Computed values

With r2SCAN+rVV10, we obtain for the band of the O-H stretch of hydrogen-bonded OH bonded to Si (2 modes per cell) at the reacting site after the step Hf-O-H* + SiH(NMe2)3 → Hf-O-SiH(NMe2)2* + HNMe2 (earlier: HfCl4 binds at O-H and loses Cl as HCl, then H2O replaces the grafted group's Cl with OH, releasing HCl (three times)) on (101) surface of α-cristobalite SiO$_{2}$ with 4.9 Q³ silanols/nm² (1.6 nm² surface cell) (remark: such values missed their lab check in r2SCAN+rVV10; the product may have lower forms) an intensity-weighted average harmonic wavenumber of 3193 cm^-1 and a harmonic frequency with H replaced by D of 2335 cm^-1.